We ran r²SCAN+rVV10 on Fm-3m Ag(100)/P2_1/c CaTiSiO5(100) and found that its shortest film–substrate distance is 2.32 angstrom and its interface dipole barrier is 0.392 eV.

We ran r²SCAN+rVV10 on Fm-3m HfB12(110) on P21/c TaON(100), fit 2 and found that its shortest film–substrate distance is 1.41 angstrom and its interface dipole barrier is 0.0680 eV.

When Cmcm LaRh(010)/F-43m HoAuSn(110) is calculated with r²SCAN+rVV10, the shortest film–substrate distance is 2.83 angstrom and the interface dipole barrier is -1.24 eV.

When Cmc2_1 K2S3(010)/I-4 Cu2ZnSnS4(100), lattice match 2 is calculated with r²SCAN+rVV10, the shortest film–substrate distance is 2.20 angstrom.

When Pm-3m Sr3SnO(100)/I-42d MgGeAs2(100) is calculated with r²SCAN+rVV10, the shortest film–substrate distance is 1.97 angstrom and the interface dipole barrier is -0.853 eV.

When Pm-3m MgPd(100) on I4/mcm Ba3SiO5(001) is calculated with r²SCAN+rVV10, the shortest film–substrate distance is 2.18 angstrom and the interface dipole barrier is 3.05 eV.

When P6_3/mmc AlTi4N3(0001)/P4/nmm LaCuOSe(101) is calculated with r²SCAN+rVV10, the shortest film–substrate distance is 2.03 angstrom and the interface dipole barrier is 1.73 eV.

We ran r²SCAN+rVV10 on Fm-3m Al(111)/Fm-3m Na2O(111) and found that its shortest film–substrate distance is 1.74 angstrom and its interface dipole barrier is 2.09 eV.

We ran r²SCAN+rVV10 on Pnma BaCl2(001)/P3_221 SiO2(10-10) and found that its shortest film–substrate distance is 2.07 angstrom.

When P6_3/mmc Mg(0001)/Fd-3m LaPt2(111) is calculated with r²SCAN+rVV10, the shortest film–substrate distance is 2.71 angstrom and the ΔΦ (Mg relative to LaPt2) is -0.0211 eV.

When Fm-3m Al(100)/Fm-3m CsF(100) is calculated with r²SCAN+rVV10, the shortest film–substrate distance is 1.76 angstrom and the interface dipole barrier is 2.29 eV.

We ran r²SCAN+rVV10 on P6_3/mmc Re(10-11)/Pna2_1 CdP2(100) and found that its shortest film–substrate distance is 2.31 angstrom and its interface dipole barrier is 1.02 eV.